{"formula": "SiO2 in the amorphous state", "case": "one Xe atom", "xc": "PBE0-D3(BJ) on r²SCAN+rVV10 geometries", "remark": "not checked against measurements; a learned potential made the glass", "activation energy for permeation, from the gas phase to the top of the easiest path through the glass (median of 5 cells) [eV]": 2.34, "median migration energy E_m of 5 model cells (deepest site to the peak of the lowest-barrier path across the glass) [eV]": 2.66}